Computed values

cubic UPt4Au(110) surface in F-43m, 2 Pt termination above UPt2Au / DFT-r2SCAN / work function 5.0 eV
rhombohedral Mg4PdPt2Ag(01-12) surface in R-3m, 2 Mg termination above 2 Pt / DFT-r2SCAN / work function 3.3 eV
HfIn in P4/mmm, (001) surface, ending in In over Hf / DFT-r2SCAN / work function 4.1 eV
Sc2PdCu in P4/mmm, (100) surface, ending in half a plane of Sc over PdCu / DFT-r2SCAN / work function 3.2 eV